Task: estimate the PET-OMat-S (machine-learned potential) result for Sc2MnCo3 in Cmmm.
Answer: lowest optical phonon at the zone centre (negative if imaginary) 120.8 cm⁻¹

Q: What does HSE06 give for MgY2Pd3 in P4/mmm?
A: The lowest optical phonon at the zone centre (negative if imaginary) is 65.27 cm⁻¹.

Task: estimate the PET-OMAD-S (machine-learned potential) result for CsKNa2Mg4As4 in I4mm.
Answer: lowest optical phonon at the zone centre (negative if imaginary) 63.49 cm⁻¹

Q: What does EAM (force field) give for Co3Cu7 in C2/m?
A: The lowest optical phonon at the zone centre (negative if imaginary) is 93.15 cm⁻¹.

Q: What does PET-MAD-S 1.6 (machine-learned potential) give for W8Pt in I4/mmm?
A: The lowest optical phonon at the zone centre (negative if imaginary) is 73.19 cm⁻¹.

Task: estimate the MACE-MPA-0+D3(BJ) (machine-learned potential) result for Hf2Zr2S7Se in P3m1.
Answer: lowest optical phonon at the zone centre (negative if imaginary) 14.19 cm⁻¹

Task: estimate the PET-OMat-S (machine-learned potential) result for Pd5Zn in C2/m.
Answer: lowest optical phonon at the zone centre (negative if imaginary) 82.28 cm⁻¹

Task: estimate the PET-OMat-S (machine-learned potential) result for Sn4NO in I41md.
Answer: lowest optical phonon at the zone centre (negative if imaginary) -71.57 cm⁻¹